Crystal & Space group & Case & Functional & Remark & Result & expt. \\
\hline
Bi$_2$Mg$_2$Sr & P-1 & sodium atom occupying a strontium lattice site, 1 in 5 & TM & doubtful: it includes the strain energy of another functional's geometry & substitution energy 1.34 eV & - \\
Ga2AlAsSb2 & P2 & Ge substituting for Sb (site 3 of 3), 1 in 8 & LDA & doubtful: it includes the strain energy of another functional's geometry & substitution energy 0.43 eV & - \\
Ge$_2$SiTi$_3$Zr$_3$ & P-62m & (10-10) surface plane, 6.1 Å film & HSE06 & - & theoretical band gap 0.00 eV & - \\
Co$_3$Cu & R-3m & - & HSE06 & doubtful: it includes the strain energy of another functional's geometry & formation energy -0.03 eV/atom & - \\
MoNi2 & Cmcm & (001) surface, 4.2 Å film & r²SCAN & - & surface energy 2.34 J/m2 & - \\
Pd$_3$S$_2$ & R32 & (10-11) surface plane, 4.4 Å film & HSE06 & - & theoretical band gap 0.00 eV & - \\
Zn8S5Se3 & Pmm2 & neutral Se-on-S antisite (site 3 of 3), 32-atom cell & HSE06 & - & theoretical widest gap near the Fermi level 2.553 eV; theoretical gap between filled and empty levels 2.553 eV & - \\
AlIn$_2$N$_6$Sc$_3$ & Amm2 & lead atom occupying an indium lattice site (site 2 of 2), 25% Pb & PBE0 & doubtful & net spin moment of the cell 0.000 μB; largest spin moment on one atom 0.000 μB & - \\
AgCu$_3$Zn$_4$ & R-3m & - & PBEsol & - & density of states within about 0.4 eV of the Fermi level 0.270 states/eV per atom; highest zone-centre vibration of the computed cell 238.0 cm⁻¹; energy of mixing from ZnAg and ZnCu in the Fd-3m structure 24.65 meV/atom & - \\
BiC$_3$Ti$_4$ & R-3m & - & r²SCAN & - & lattice constant a 3.175 Å; lattice constant c 35.99 Å & - \\
Ag$_4$Al$_5$ & P-1 & (100) surface plane, 12.1 Å film & HSE12 & - & theoretical band gap 0.00 eV & - \\
BaIn$_2$P$_2$Sr & Imma & - & r²SCAN & - & bulk modulus 35 GPa & - \\
Zr3Sn & Cmcm & - & MGGAC & - & density of states within about 0.2 eV of the Fermi level 0.730 states/eV per atom & - \\
AgIn3 & P-6m2 & (11-20) surface, 6.5 Å film & PBEsol & doubtful: the cells may differ in a second way, such as a distortion that only some of them made, so their differences needn't come from the stated change & surface energy 0.47 J/m2 & - \\
BaCuAs & I41md & - & PET-OMat-S+D3(BJ) (machine-learned potential) & - & volume 24.3 Å³/atom & - \\
HfN$_3$Ti$_2$ & P4/nmm & neutral titanium on the hafnium site, 48-atom cell, from the pure elements & r²SCAN+SOC & doubtful: it includes the strain energy of another functional's geometry & formation energy -0.24 eV & - \\
CrLa$_2$O$_6$Zn & R-3 & - & HLE16 & - & net magnetic moment 0.20 μB/atom & - \\
MoS$_4$Ta & R3m & neutral hydrogen interstitial, 24-atom cell & rVV10 & - & density of states within about 0.4 eV of the Fermi level 0.257 states/eV per atom & - \\
delta-Al3Ni2 & P-3m1 & Ge substituting for Ni, 1 in 12 & r²SCAN & - & density of states within about 0.4 eV of the Fermi level 0.210 states/eV per atom & - \\
Ir2NiCu2Al5 & Amm2 & - & r²SCAN & - & density of states within about 0.2 eV of the Fermi level 0.269 states/eV per atom & - \\
Ga2Te5 & I4/m & Cr substituting for Ga, 1 in 8 & HISS & - & theoretical gap between filled and empty levels 1.007 eV; net spin moment of the cell 3 μB; largest spin moment on one atom 3.640 μB & - \\
magnesium selenide & Pmmn & sulfur atom occupying a selenium lattice site (site 2 of 2), 8.33% S & optB86b-vdW & - & theoretical widest gap near the Fermi level 2.557 eV; theoretical gap between filled and empty levels 2.557 eV & undoped MgSe (zincblende, F-43m): band gap 4.0 eV \\
monoclinic zinc diarsenide & - & (001) surface plane, 11.7 Å film & PET-MAD-S 1.6+D3(BJ) (machine-learned potential) & - & surface energy 0.81 J/m2 & - \\
HfS$_3$Se$_3$Zr$_2$ & Cm & two-dimensional crystal, 2 layers & HSE06+D3(BJ) & - & theoretical band gap 1.39 eV & - \\